First-principles data

Task: estimate the HSE06 ΔSCF result for an Al atom (bonded to 4 O at 1.71 to 1.78 Å; 4.9 Å from the defect's centre; 0.9 Å into the amorphous Al2O3 from the interface) at an O vacancy with added H (charge +3; 2.1 Å into the amorphous InGaZnO4 from the interface) in a stack of a-Al2O3 on a-InGaZnO4 (remark: atoms' shifts narrowly missed their lab check; one small model of the interface; includes a wider rearrangement of the stack; an unsure alignment; atoms move off their sites; the passivant doesn't stay bonded at the defect; the frozen core made Al's shifts 12% off in test molecules).
Answer: core-level Al 2p binding-energy shift (relative to the same atom without the defect) 0.43 eV